Simulation summary

According to r²SCAN+rVV10, a surface Co atom (bonded to 7 Si, and to Mo of the adsorbate; 0.5 Å below the adsorbate-free surface's top heavy atom) beside intact adsorbed MoO2Cl2 on Si-terminated bare CoSi2(111) surface (outermost trilayer Si-Co-Si) (adsorbed at a surface density of 0.91 × 10¹⁴ per cm²) (remark: partly dissociated, with a bond stretched by over 18%) has a distance from Co to its nearest bonded Si neighbour of 2.32 Å, a longest Co–Si bond length of 2.43 Å and an interatomic distance of the Co-Mo bond (substrate to adsorbate) of 2.51 Å.